* Sr2Au3Zn5 (#115): r2SCAN meta-GGA interband part of Im ε(ω) at a photon energy of 0.5 eV 85, interband part of Im ε(ω) at a photon energy of 0.75 eV 50, interband part of Im ε(ω) at a photon energy of 1 eV 40, interband part of Im ε(ω) at a photon energy of 1.25 eV 32, interband part of Im ε(ω) at a photon energy of 1.5 eV 20, interband part of Im ε(ω) at a photon energy of 2 eV 15
* PdPb2 (#140): r2SCAN meta-GGA interband part of Im ε(ω) at a photon energy of 0.5 eV 87, interband part of Im ε(ω) at a photon energy of 0.75 eV 56, interband part of Im ε(ω) at a photon energy of 1 eV 48, interband part of Im ε(ω) at a photon energy of 1.25 eV 47, interband part of Im ε(ω) at a photon energy of 1.5 eV 35, interband part of Im ε(ω) at a photon energy of 2 eV 21
* MgMo2Ir3 (#123): r2SCAN meta-GGA interband part of Im ε(ω) at a photon energy of 3 eV 24, interband part of Im ε(ω) at a photon energy of 5 eV 12
* Zr2Ni5Ir (Pbam): r2SCAN meta-GGA interband part of Im ε(ω) at a photon energy of 0.5 eV 16, interband part of Im ε(ω) at a photon energy of 0.75 eV 11, interband part of Im ε(ω) at a photon energy of 1 eV 15, interband part of Im ε(ω) at a photon energy of 1.25 eV 28, interband part of Im ε(ω) at a photon energy of 1.5 eV 40, interband part of Im ε(ω) at a photon energy of 2 eV 43
* PdCu4Sb (#216): r2SCAN meta-GGA interband part of Im ε(ω) at a photon energy of 0.5 eV 118, interband part of Im ε(ω) at a photon energy of 0.75 eV 39, interband part of Im ε(ω) at a photon energy of 1 eV 33, interband part of Im ε(ω) at a photon energy of 1.25 eV 26, interband part of Im ε(ω) at a photon energy of 1.5 eV 23, interband part of Im ε(ω) at a photon energy of 2 eV 22
* Sc2RuPt (#225): r2SCAN meta-GGA interband part of Im ε(ω) at a photon energy of 0.5 eV 93, interband part of Im ε(ω) at a photon energy of 0.75 eV 92, interband part of Im ε(ω) at a photon energy of 1 eV 50, interband part of Im ε(ω) at a photon energy of 1.25 eV 30, interband part of Im ε(ω) at a photon energy of 1.5 eV 19, interband part of Im ε(ω) at a photon energy of 2 eV 9.6
* Y3IrPdAl2Sn2 (#38): r2SCAN meta-GGA interband part of Im ε(ω) at a photon energy of 3 eV 13, interband part of Im ε(ω) at a photon energy of 5 eV 8.6
* alpha-Sr2GeN2: r2SCAN meta-GGA interband part of Im ε(ω) at a photon energy of 0.5 eV 21, interband part of Im ε(ω) at a photon energy of 0.75 eV 7.0, interband part of Im ε(ω) at a photon energy of 1 eV 2.4, interband part of Im ε(ω) at a photon energy of 1.25 eV 0.82, interband part of Im ε(ω) at a photon energy of 1.5 eV 0.70, interband part of Im ε(ω) at a photon energy of 2 eV 2.2
* LiTaIr2 (#225): r2SCAN meta-GGA interband part of Im ε(ω) at a photon energy of 3 eV 26, interband part of Im ε(ω) at a photon energy of 5 eV 13
* La2AgIn3 (#156): r2SCAN meta-GGA interband part of Im ε(ω) at a photon energy of 0.5 eV 13, interband part of Im ε(ω) at a photon energy of 0.75 eV 28, interband part of Im ε(ω) at a photon energy of 1 eV 39, interband part of Im ε(ω) at a photon energy of 1.25 eV 30, interband part of Im ε(ω) at a photon energy of 1.5 eV 27, interband part of Im ε(ω) at a photon energy of 2 eV 26
* ScZrPd2 (#123): r2SCAN meta-GGA interband part of Im ε(ω) at a photon energy of 0.5 eV 47, interband part of Im ε(ω) at a photon energy of 0.75 eV 29, interband part of Im ε(ω) at a photon energy of 1 eV 27, interband part of Im ε(ω) at a photon energy of 1.25 eV 22, interband part of Im ε(ω) at a photon energy of 1.5 eV 16, interband part of Im ε(ω) at a photon energy of 2 eV 6.9
* Ba2AuS (#59): r²SCAN+rVV10 interband part of Im ε(ω) at a photon energy of 3 eV 0.70, interband part of Im ε(ω) at a photon energy of 5 eV 4.7